The band of the rock of CH3 bonded to C (mixed with the twist of CH2 bonded to C and Ir; the 3rd highest in wavenumber of 3 such; one mode per cell) at the reacting site after the step ZnEt* → Zn* + Et* (earlier: ZnEt2 dissociates at its bond to Et) on uncovered (111) face of iridium (1.0 nm² cell) was studied in rev-vdW-DF2 (remark: not checked against measurements; the product may have lower forms), where its out-of-plane IR intensity per cell equals 0.0 km/mol.
An O atom (bonded to 3 In at 2.02 to 2.12 Å) (the higher in coupling of 2 such) in amorphous In2O3 (defect-free, quenched sample 6) was studied in LAK on r2SCAN geometries (remark: such values missed their lab check; a learned potential made the glass), where its C_Q (e²qQ/h) of ¹⁷O equals 5.48 MHz.
Within r2SCAN-D4//ωB97X-D3(BJ), the gas-phase dissociative ionization e⁻ + InCl2(NMe2) → InCl2 + NMe2⁺ (rearranged) + 2 e⁻ (remark: not checked against measurements) is found to have a thermochemical threshold at 0 K of 8.07 eV.
Within HISS, a Si dangling bond (backed by three Si) with added O near the nitrided SiO2/Si(001) interface (1.4 Å into the Si from interface 1) (remark: one site in one model; a lower structure may be missing; the passivant also bonds to other atoms; the defect moves or rebonds away from this site; the same calculation in HSE06 missed its lab check) is found to have a defect level (+1/0) above E_V of silicon of 0.45 eV and a defect level (0/-1) above E_V of silicon of 0.81 eV.
Within r2SCAN, Ge/Sn co-substituted Pca2₁ ZrO2 (Ge on 6.25% of cation sites, Sn on 6.25% of cation sites) (stress-free, one quasi-random Zr28Ge2Sn2O64 cell) (remark: not checked against measurements; the polar phase is strongly distorted) is found to have a direction-averaged optical permittivity of 4.90.
Within r2SCAN+rVV10, an adsorbed tantalum cluster of 2 atoms on clean ZrN(100) (lowest flat-lying form) is found to have a shortest Ta-Ta internuclear distance in the cluster of 2.48 Å, a shortest distance to a surface N atom of 2.01 Å, a sum of the Bader charges of the cluster atoms of -0.16 e, a total Hirshfeld spin moment of the cluster of 0.6 μ_B and an E_adh, frozen free-cluster reference (positive = bound) of 8.15 eV.
Within r2SCAN with HSE06 band edges, an interstitial Pt atom in zinc-blende AlP (F-43m) (in the growth that favours it most, with chemical potentials relative to the elements of -1.29 eV for Pt) (remark: a lower state may be missing; the defect may not keep this charge in a larger cell; an unsure finite-size correction; not checked against measurements) is found to have an E_form at the VBM (q = +3) of 2.25 eV.
the formation of Mo(PF3)2* and NH2* from Mo(NH2)(PF3)2* on the Mo/N-terminated (001) facet of β-phase Mo2N was studied in harmonic transition-state theory on r2SCAN+rVV10//rev-vdW-DF2 (remark: the same calculation in rev-vdW-DF2 missed its lab check on barriers), where its log10(k_1/s⁻¹), forward step, T = 200 °C equals 4.2, its log10(k_1/s⁻¹), forward step, T = 300 °C equals 5.9, its log10(k_1/s⁻¹), forward step, T = 400 °C equals 7.1 and its log10 of the backward rate constant in site⁻¹ s⁻¹ at 300 °C and unit coverages equals 7.6.
the transition state of the gas-phase protolysis Ti(CH3)2Cp2 + CH3OH → Ti(CH3O)(CH3)2Cp + CpH (singlet path) was studied in ωB97X-D3(BJ), where its magnitude of ν_imag equals 1218 cm^-1 and its sum of Hirshfeld charges on the atoms of the first reactant equals -0.05 e.
Within transition-state theory on PBEsol with r2SCAN+rVV10's prefactor, a single Co adatom at a B step (with a triangular microfacet) of Ag(111) (remark: the same calculation in r2SCAN+rVV10 missed its lab check on barriers; the prefactor is assumed, and may be tenfold off) is found to have a rate constant k(25 °C) per path for descent of the step by the exchange mechanism of 7.5e+10 s⁻¹.
Within r2SCAN+rVV10, the reaction Al-O + HCl → Al-Cl + H-O of one molecule with one Al-O bond in non-crystalline Al3O3N (at one 1.7 Å bond picked for a low product, with the attacked Al bonded to 4 O, and the leaving O to 2 Al at an angle of 166° to the bond) (remark: this method missed its lab check on reaction energies; a learned potential made the glass; other bonds change too; the search is unsure in glasses with a metal; the molecule falls apart with no barrier; the attacked bond doesn't fully break) is found to have a ΔG_rxn (25 °C, each gas at 1 bar) of 0.74 eV, a ΔG_rxn (400 °C, each gas at 1 bar) of 1.36 eV and a ΔG_rxn (900 °C, each gas at 1 bar) of 2.16 eV.
Within rev-vdW-DF2, an adlayer of acac on Al/Cu-terminated η2-CuAl(001) (axes b < c < a) (1.48 nm² cell, acac: acetylacetonate) (remark: not checked against measurements; may be far too high, as forms that rebuild the surface were set aside) is found to have a mean formation energy per adsorbate at 4.7 per nm², referenced to CH4(g), H2O(g) and H2(g) of 4.13 eV.
Within HSE06, a Ga-on-Zr substitution in monoclinic O2Zr (P2_1/c) (charge 0, spin 1/2, about C1 symmetry, nucleus: Zr with 7 O at 2.03 to 2.28 Å, 2.28 Å from the atom with the most spin) (remark: a lower, rearranged state exists; the isotropic part lacks core polarization) is found to have a ⁹¹Zr anisotropic hyperfine coupling constant b (A∥ = a + 2b) of 0.62 MHz.
Within r2SCAN on r2SCAN+rVV10 geometries, the reaction Hf-O + HBr → Hf-Br + H-O of one molecule with one Hf-O bond in amorphous HfSiO4 (at one 2.02 Å bond picked as typical, with the attacked Hf bonded to 6 O, and the leaving O to 3 Hf at angles of 113° and 147° to the bond) (remark: the same calculation in r2SCAN+rVV10 missed its lab check on reaction energies; a learned potential made the glass; other bonds change too; the search is unsure in glasses with a metal; the molecule splits at another bond first; the attacked bond doesn't fully break) is found to have a reaction energy relative to the gas-phase molecule and the pristine glass (negative = exothermic) of 1.28 eV.
The Sc–B complex (Sc_Ga–B_Ga) in wurtzite GaN (P6_3mc) (in its lowest form at each charge) was studied in HSE06 (remark: not checked against measurements), where its V_rel (q = 0) equals -7.9 Å3, its strain derivative of the formation energy in charge state 0 under tensile biaxial strain in the (001) plane equals 128 meV/%, its minimum ∂E_form/∂ε over orientations, uniaxial tension along [100] with lateral relaxation, charge state 0 equals 39 meV/% and its maximum ∂E_form/∂ε over orientations, uniaxial tension along [100] with lateral relaxation, charge state 0 equals 53 meV/%.
Within r2SCAN, an O atom (bonded to 2 Ga and 1 Zn; 3.15 Å from the defect) at an O vacancy with one H 2.5 Å away (charge +1; as H on metal; the missing O was bonded to 3 Ga; the metals nearest to the vacant site are Ga at 1.8 Å, Ga at 2.2 Å, Ga at 2.3 Å, Zn at 2.8 Å and Ga at 3.1 Å) in amorphous oxide with a metal composition of In:Ga:Zn = 1:4:1 (remark: such values missed their lab check; a learned potential made the glass) is found to have a C_Q (e²qQ/h) of ¹⁷O of 5.10 MHz and an asymmetry parameter η of the electric field gradient tensor of 0.78.